DFT results

HgZnTe2 [No. 122]
functional: r2SCAN and r2SCAN+rVV10
highest polar LO phonon frequency: 196 1/cm

ScRuP [No. 189], valence-band holes
functional: r2SCAN + SOC
remark: The undoped crystal's own electrons and holes change the coefficient by 10 μV/K or more up to 10²¹ per cm³ at 300 K, up to 10²¹ at 600 K and up to 10²¹ at 900 K, and the second set's often at heavier doping and lower temperature too. Those values, of which some even have their sign reversed, hang on the overlap, and on giving electrons and holes the same relaxation time. r2SCAN can close a real gap. HSE06 gives these bands no gap
thermoelectric power at 900 K and a carrier density of 1e+18 cm⁻³: -1 μV/K
thermoelectric power at 900 K and a carrier density of 1e+19 cm⁻³: -1 μV/K
thermoelectric power at 900 K and a carrier density of 1e+20 cm⁻³: -1 μV/K
thermoelectric power at 900 K and a carrier density of 1e+21 cm⁻³: -3 μV/K